DFT results

- chlorosodalite (Al3Na4Si3O12Cl): HSE06 calculated band-gap energy 6.5 eV
- ZrBa2Te4 (Pbam, no. 55): r2SCAN+rVV10 frequency of the lowest-lying optical mode -32 cm-1, maximum zone-center phonon frequency with LO-TO splitting 211 cm-1